Sr2PtZn3 (Cm, No. 8) by r²SCAN → formation energy from the elements -0.49 eV atom⁻¹
CuPS (Pnma, No. 62) by r²SCAN+rVV10 → formation energy from the elements -0.30 eV atom⁻¹
ZnNiTe3O8 (C2, No. 5) by r²SCAN+rVV10 → formation energy from the elements -1.27 eV atom⁻¹
Sc2RuZn3 (R-3m, No. 166) by r²SCAN → formation energy from the elements -0.46 eV atom⁻¹
Ba4YAu7F32 (P1, No. 1), spin-paired calculation by r²SCAN → formation energy from the elements -2.36 eV atom⁻¹
In4SnSe8 (R3m, No. 160) by r²SCAN+rVV10 → formation energy from the elements -0.61 eV atom⁻¹
Y2AlGe (Amm2, No. 38) by r²SCAN → formation energy from the elements -0.80 eV atom⁻¹
Sr2MgPt7P3 (I-4m2) by r²SCAN → formation energy from the elements -0.98 eV atom⁻¹
Ba6Mn5O16 (Cmce, No. 64) by r²SCAN+rVV10 → formation energy from the elements -2.73 eV atom⁻¹
RuW7Si16O48 (C2) by HSE06 → formation energy from the elements -2.42 eV atom⁻¹
AlAsO4 (Cmmm, No. 65) by r²SCAN → formation energy from the elements -2.16 eV atom⁻¹; vs observed: AlAsO4 (P3121): formation enthalpy = -1431.1 kJ/mol, or -2.4721 eV/atom (298.15 K)
NiGe(BO3)2 (R-3, No. 148) by r²SCAN → formation energy from the elements -2.08 eV atom⁻¹
Nb15VN20 (Cm, No. 8) by r²SCAN → formation energy from the elements -1.22 eV atom⁻¹
Ba3AlAs3 (Cmce, No. 64) by r²SCAN+rVV10 → formation energy from the elements -1.29 eV atom⁻¹
Ca7Ce8Re8CuH48 (R3m, No. 160) by r²SCAN → formation energy from the elements -0.56 eV atom⁻¹
Sm2GaGe (P2_1/m, No. 11) by r²SCAN → formation energy from the elements -0.90 eV atom⁻¹